Simulation summary

* t-HfO$_{2}$, neutral $\mathrm{V_{Hf}}$, 24-atom cell, Hf-rich: DFT (PBEsol) E$_{f}$ 16.76 eV
* titanium tantalum carbide (TiTa$_{3}$C$_{3}$) (space group R3m), (11-20)-oriented surface, 6.1 Å film: DFT (LDA) average nearest-neighbor distance ⟨d$_{NN}$⟩ 2.036 Å, slab thickness d between the centres of the outermost atoms 4.582 Å, smallest interatomic separation 1.998 Å
* Ti2IrCo2Al (space group Amm2), (010) surface, 5.6 Å film: DFT (PBE) (remark: doubtful: it includes the strain energy of another functional's geometry) surface energy 2.30 J m⁻²
* ordered Sn$_{0.5}$GeSi$_{1.5}$N$_{4}$ (space group C2), $\mathrm{Ga_{Si}}$ (site 2 of 2), 1 in 6: PET-OMat-S (machine-learned potential) substitution energy E$_{sub}$ 2.76 eV
* NbWSe$_{3}$Te (space group P3m1), $\mathrm{Ta_{Nb}}$, 1 in 4: PBE+D3(BJ) substitution energy E$_{sub}$ 0.22 eV
* Ni$_{3}$Pb$_{2}$Se$_{2}$ shandite, $\mathrm{Ga_{Pb}}$ (8-fold site), 12.5% Ga: DFT (PBEsol) (remark: doubtful) density of states within about 0.4 eV of the Fermi energy 0.534 states/eV per atom
* theta-TaN (space group P-6m2), Zr substituting for Ta, 1 in 18: DFT (PBE) (remark: doubtful) density of states within about 0.4 eV of the Fermi energy 0.141 states/eV per atom
* tantalum nickel selenide (Ta$_{2}$NiSe$_{5}$) (space group Cmcm), atomically thin sheet, 1 layer: DFT (PBE) density of states within about 0.2 eV of the Fermi energy 0.212 states/eV per atom
* WMo3SSe7 (space group P3m1), neutral S-on-Se antisite (site 2 of 7), 36-atom cell, from the pure elements: rev-vdW-DF2 E$_{f}$ -0.51 eV
* ordered Ge$_{0.5}$Si$_{0.5}$O$_{2}$(110) surface (space group I4$_{1}$md), 6.5 Å film: DFT (PBEsol) ionization potential (IP) 8.49 eV
* intermetallic PdAuSn$_{2}$(10-10) surface (space group P-3m1), 7.3 Å film: DFT (PBE) surface energy 0.69 J m⁻²
* Ge$_{2}$HfSiN$_{4}$O$_{2}$ (space group P1): MACE-MPA-0+D3(BJ) (machine-learned potential) bulk modulus B 65 GPa
* w-BN(11-20) surface (space group P6$_{3}$mc), 11.5 Å film: HSE06@PBE conduction band minimum below the vacuum level 2.13 eV [experimental value: BN (cubic, F-43m): electron affinity -0.3 eV]
* intermetallic LaPd$_{2}$Al$_{2}$(100) surface (space group P4/nmm), 8.8 Å film: PET-OMAD-S (machine-learned potential) surface energy 1.14 J m⁻²
* copper aluminum oxide (CuAlO$_{2}$) (space group Pna2$_{1}$), (100)-oriented surface, 7.8 Å film: DFT (PBEsol) average nearest-neighbor distance ⟨d$_{NN}$⟩ 1.765 Å, slab thickness d between the centres of the outermost atoms 6.572 Å, smallest interatomic separation 1.692 Å
* rubidium manganese antimonide (RbMnSb) (space group P4/nmm), neutral $\mathrm{H_{i}}$, under -1.5% of biaxial strain in the (001) plane (on the ordered crystal's own axes), 24-atom cell: DFT (PBEsol) total spin moment per cell 1 Bohr magnetons
* Na$_{12}$Au$_{2}$CuAgO$_{8}$ (space group Amm2): MACE-MPA-0 (machine-learned potential) Hill shear modulus 15.59 GPa, polycrystalline Young's modulus (Hill) 41.02 GPa, highest Γ-point phonon frequency of the simulation cell 610.1 cm-1, ΔH$_{mix}$ relative to Na$_{6}$AuCuO$_{4}$ (Cmmm) and Na$_{6}$AuAgO$_{4}$ (Cmmm) 1.167 meV/atom
* ordered Sn$_{0.5}$Ge$_{0.5}$SSe, atomically thin sheet: HSE06@PBE computed energy band gap 1.05 eV
* intermetallic Ta$_{2}$MoCo(110) surface (space group Fm-3m), 8.8 Å film: DFT (PBE) (remark: doubtful: it includes the strain energy of another functional's geometry) surface energy 2.64 J m⁻²
* Ga$_{3}$SbAs$_{2}$(11-20) surface (space group P3m1), 4.2 Å film: DFT (PBE) average nearest-neighbor distance ⟨d$_{NN}$⟩ 2.471 Å, slab thickness d between the centres of the outermost atoms 2.983 Å, smallest interatomic separation 2.431 Å
* CoNiCu2 (space group I-4m2), (100) surface, 5.3 Å film: DFT (PBEsol) average nearest-neighbor distance ⟨d$_{NN}$⟩ 2.435 Å, slab thickness d between the centres of the outermost atoms 3.541 Å, smallest interatomic separation 2.412 Å
* magnesium tungsten oxide (MgWO$_{4}$) (space group I4$_{1}$/amd), (110)-oriented surface, 4.8 Å film: DFT (PBEsol) surface energy 0.57 J m⁻²
* T2-V$_{5}$B$_{2}$Si: DFT (PBEsol) density of states within about 0.4 eV of the Fermi energy 0.446 states/eV per atom
* magnesium oxide (MgO), slab cut parallel to the (10-10) plane, about 12 Å thick: DFT (r2SCAN) computed E$_{g}$^dir 3.725 eV
* indium bromide (InBr) (space group Cmcm), $\mathrm{Cl_{Br}}$, 1 in 12: rev-vdW-DF2 lattice parameter a 4.491 Å, lattice constant b 12.33 Å, lattice parameter c 4.617 Å, doped-site bond distance d$_{avg}$, averaged over the 5 nearest neighbours 3.132 Å, lattice volume change on a per-atom basis -0.730 %
* ordered Sc$_{0.4}$In$_{0.2}$Al$_{0.4}$N (space group R-3m): revTPSS (remark: doubtful: it includes the strain energy of another functional's geometry) ΔE$_{f}$ -1.16 eV atom⁻¹
* intermetallic MoAl$_{5}$(10-10) surface (space group P6$_{3}$22), 8.5 Å film: DFT (PBEsol) density of states within about 0.2 eV of the Fermi energy 0.536 states/eV per atom
* zirconium niobium boride (ZrNbB$_{4}$) (space group Pmmm): DFT (r2SCAN) average volume per atom 9.7 Å³ per atom
* cubic spinel Ge$_{3}$N$_{4}$, $\mathrm{In_{Ge}}$ (4-fold site), 1 in 12: hybrid DFT (HSE06) computed largest gap near E$_{F}$ 2.206 eV, computed occupied-unoccupied gap 0.000 eV, total spin moment per cell 1 Bohr magnetons, maximum local spin moment 0.171 Bohr magnetons
* LaNiBP(100) surface (space group P4/nmm), 12.1 Å film: DFT (PBEsol) density of states within about 0.2 eV of the Fermi energy 0.384 states/eV per atom
* Pb$_{2}$BiSb$_{3}$O$_{6}$S$_{6}$ (space group P1): DFT (r2SCAN) ΔE$_{f}$ -0.76 eV atom⁻¹
* ordered Ta$_{0.75}$Nb$_{0.25}$C (space group P4/mmm), neutral $\mathrm{V_{Ta}}$ (site 2 of 2), 32-atom cell: DFT (LDA) density of states within about 0.4 eV of the Fermi energy 0.316 states/eV per atom